Simulation summary

[TASK] V_O–H complex near the SiO2/polar GaN interface, 1.4 Å from the N-face GaN (000-1) interface (interface 2) into the amorphous SiO2 (remark: one site in one model; a metastable level in HSE06; the passivant doesn't stay bonded at the defect; a nearby site is lower; a lower state of another sort isn't counted; the same calculation in HSE06 missed its lab check): (+2/+1) charge transition level above the VBM of GaN = 0.56 eV
[DFT-r2SCAN] an N vacancy near the interface of Si3N4 on the polar faces of GaN, 1.4 Å into the GaN from interface 1, the Ga face, (0001), of GaN against Si3N4 (remark: one site in one model; one charge is only metastable; the same calculation in HSE06 missed its lab check): (+3/+2) charge transition level above the VBM of GaN = -0.06 eV, (+3/+1) charge transition level above the VBM of GaN = -0.10 eV, (+2/+1) charge transition level above the VBM of GaN = -0.14 eV
[HISS] C on N's site with added H near the interface of pseudomorphic Al0.25Ga0.75N on GaN(0001), 4.2 Å into the GaN from its (0001) gallium-face interface with Al0.25Ga0.75N (interface 1) (remark: one site in one model; one charge is only metastable; the passivant doesn't stay bonded at the defect; the same calculation in HSE06 missed its lab check): (+1/0) charge transition level above the VBM of GaN = -0.04 eV
[TASK] nitrogen-vacancy–hydrogen complex near the interface of HfO2-capped GaN(0001), 1.5 Å into the GaN from its (0001) gallium-face interface with HfO2 (interface 1) (remark: one site in one model; the passivant doesn't stay bonded at the defect; includes a wider rearrangement of the stack; its depth differs with its charge; the same calculation in HSE06 missed its lab check): (+4/+2) charge transition level above the VBM of GaN = 1.65 eV, (+2/0) charge transition level above the VBM of GaN = 2.49 eV